Computed values

formula & system & theory & remark & result \\
\hline
elementary step Al(CH3)ClI* → AlClI* + CH3* over Al/Cu-terminated CuAl2(101) (θ phase) & - & rev-vdW-DF2 & this method missed its lab check & activation barrier relative to the adsorbed reactant 0.56 eV; transition-state level on the energy profile, with the gas-phase reactant as zero -1.01 eV \\
decomposition of adsorbed CHCHCCHCHCO to adsorbed CHCHCCHCH and adsorbed CO on the Rh(100) surface & - & RPBE//rev-vdW-DF2 & - & activation barrier relative to the adsorbed reactant 0.30 eV \\
the reaction IrO* → Ir* + O* on Ir(100) & - & optB88-vdW//rev-vdW-DF2 & the same calculation in rev-vdW-DF2 missed its lab check; a much lower path may exist & activation barrier relative to the adsorbed reactant 1.64 eV \\
elementary reaction cyclo[CH2CH2CH2CH2CH2]_ads → cyclo[CH2CH2CH2CH2CH]_ads + H_ads over Mo/Si-terminated tetragonal-phase MoSi2(110) & - & RPBE//rev-vdW-DF2 & the reactant is unbound in this method, so this means little & activation barrier relative to the adsorbed reactant 1.27 eV \\
the reaction Al(CH3CH(CH2)CH3)Cl* → Al(CH3CH(CH2)CH3)* + Cl* on Al-terminated D023-ZrAl3(110) & - & optB88-vdW//rev-vdW-DF2 & the same calculation in rev-vdW-DF2 missed its lab check & activation barrier relative to the adsorbed reactant 0.13 eV \\
on-surface decomposition Al(CH3CH(CH2)CH3)* → Al* + CH3CH(CH2)CH3* over Al/Ru-terminated RuAl(110) & - & RPBE//rev-vdW-DF2 & - & activation barrier relative to the adsorbed reactant 1.26 eV \\
Si2Cl6* dissociation to 2 SiCl3* on the Si termination of TaSi2(10-12), precovered with 5.2 I per nm² & slab area 1.53 × 10⁻¹⁴ cm² per cell & optB88-vdW//rev-vdW-DF2 & the same calculation in rev-vdW-DF2 missed its lab check on clean surfaces' barriers; only an estimate, as no saddle converged & activation barrier relative to the adsorbed reactant 2.18 eV; transition-state level on the energy profile, with the gas-phase reactant as zero 1.41 eV \\
the reaction MoH2Cp2* → MoHCp2* + H* on Mo(110) precovered with 11.4 H per nm² & 1.75 nm² cell & rev-vdW-DF2 & this method missed its lab check on clean surfaces' barriers; an adsorbate's ring lies on the surface, and has nearly left its metal; an adsorbed state may be short-lived & activation barrier relative to the adsorbed reactant 0.14 eV \\
decomposition of NiF2* into NiF* and F* over Ni/Si-terminated NiSi(010) (lattice constants ordered b < a < c) & - & r²SCAN+rVV10//rev-vdW-DF2 & the same calculation in rev-vdW-DF2 missed its lab check & activation barrier relative to the adsorbed reactant 0.10 eV \\
the reaction CH3NC(CH3)NCH2* → CH3NC(CH3)NCH* + H* on Al-terminated NiAl(100) & - & optB88-vdW//rev-vdW-DF2 & the same calculation in rev-vdW-DF2 missed its lab check & activation barrier relative to the adsorbed reactant 1.03 eV; transition-state level on the energy profile, with the gas-phase reactant as zero -3.32 eV \\
elementary step SiH3CH2CHCH2* → SiH2CH2CHCH2* + H* at the Co/Si-terminated (110) surface of CoSi2 & - & r²SCAN+rVV10//rev-vdW-DF2 & the same calculation in rev-vdW-DF2 missed its lab check; it probably has a faster way to split; the saddle is mainly another motion than the bond's breaking & activation barrier relative to the adsorbed reactant 0.55 eV; transition-state level on the energy profile, with the gas-phase reactant as zero -0.98 eV \\
CHNH2* → CHNH* + H* on the Al-terminated Ni2Al3(10-11) surface & - & optB88-vdW//rev-vdW-DF2 & the same calculation in rev-vdW-DF2 missed its lab check & activation barrier relative to the adsorbed reactant 1.06 eV \\
CH3CH2OH* dissociating to CH3CH2O* + H* on Ru(0001) at 1.9 chd/nm² & 1.59 nm² cell, chd: 1,3-cyclohexadiene & r²SCAN+rVV10//rev-vdW-DF2 & the same calculation in rev-vdW-DF2 missed its lab check on clean surfaces' barriers & activation barrier relative to the adsorbed reactant 0.58 eV; activation energy of the reverse reaction from the separately adsorbed products 1.50 eV \\
HI* → H* + I* on mixed Al/Sc-terminated Al3Sc(111), I-precovered at 6.0 per nm² & slab area 1.16 × 10⁻¹⁴ cm² per cell & optB88-vdW//rev-vdW-DF2 & the same calculation in rev-vdW-DF2 missed its lab check on clean surfaces' barriers & activation barrier relative to the adsorbed reactant 0.24 eV; activation energy of the reverse reaction from the separately adsorbed products 1.37 eV; transition-state level on the energy profile, with the gas-phase reactant as zero -0.06 eV \\
H loss from adsorbed Mo(NH3)(CO)5 to give Mo(NH2)(CO)5* and H* on β-Mo2N(001) with Mo/N termination & - & RPBE//rev-vdW-DF2 & only an estimate, as no saddle converged & activation barrier relative to the adsorbed reactant 2.13 eV \\
elementary step C2H5* → C2H4* + H* on the Al/Cu-terminated η2-CuAl(001) surface, with cell axes ordered b < c < a & - & r²SCAN+rVV10//rev-vdW-DF2 & the same calculation in rev-vdW-DF2 missed its lab check & activation barrier relative to the adsorbed reactant 1.39 eV \\